DFT results

compound; symmetry; system; theory; remark; work function [eV]
cubic SrLaCoH6; F-43m; (110) surface, 10.3 Å slab; rMS-RPBEl; doubtful; 2.68
orthorhombic Y2ScAu; Imm2; (010) surface, 10.2 Å slab; MS-B86bl; -; 3.15